Simulation summary

Within HSE06+D3(BJ), Sr3CaS2Cl4 (Pm) (remark: doubtful) is found to have an electron effective mass of 0.67 m_0.
N_{O} (site 4 of 6) in Al4GeSiO10 (Amm2) (substituted fraction x = 1/30) was studied in r²SCAN+D3(BJ) (remark: doubtful), where its calculated max. energy gap near E_F equals 2.349 eV.